Simulation summary

| Formula | Symmetry | Theory | Phonon energy below which half of the resistivity at 77 K lies [meV] |
|---|---|---|---|
| Ca3Rh8B6 | Fmmm | DFT-r2SCAN | 16 |